| Crystal | Method | Remark | log10 k_fwd (s⁻¹) at 200 °C | log10 k_fwd (s⁻¹) at 300 °C | log10 k_fwd (s⁻¹) at 400 °C | log10 of the site-normalized backward rate constant in s⁻¹ at unit coverages, 300 °C | log10 of the fraction of gas-phase collisions with the surface that lead to reaction at 300 °C |
|---|---|---|---|---|---|---|---|
| *MoO2Br2 → *MoOBr2 + *O on Mo5Si3(110) (Si-terminated) | harmonic transition-state theory on r2SCAN+rVV10//rev-vdW-DF2 | the same calculation in rev-vdW-DF2 missed its lab check on barriers; it probably has a faster way to split | 8.5 | 9.3 | 9.9 | -0.4 | 0.0 |